[r2SCAN+rVV10] Ba2PCl (R-3m, rhombohedral): density = 4.07 g/cm³, cohesive energy = 4.32 eV/atom [experiment: density 4.01 g/cm³ (anti-α-NaFeO2 type)]
[r2SCAN+rVV10] TlLaSe2 (thallium lanthanum selenide) (R-3m, rhombohedral): density = 6.57 g/cm³, energy above competing phases = -4 meV/atom, cohesive energy = 4.64 eV/atom